Formula  Case  Functional  Remark  log10 of the uptake rate ratio of Cu(111) to SiOCH at 150 °C
bare Cu(111) versus methylated amorphous SiO2 (a model of SiOCH), with 2.8 Si-CH3 and 1.4 OH per nm²  initial uptake of (tert-butylimido)tris(dimethylamido)tantalum with no inhibitor, precursor at 10 Pa  transition-state theory on optB88-vdW//r2SCAN+rVV10 (no better than guessing on published processes)  r2SCAN+rVV10 missed its lab check on sticking probabilities; first steps on ideal surfaces, not a film's selectivity; one patch of a glass that a learned potential made; the slab may have a lower form; this approach missed its lab check on selectivity; uptake on Cu(111) may be too high; uptake on SiOCH may be too high  -0.7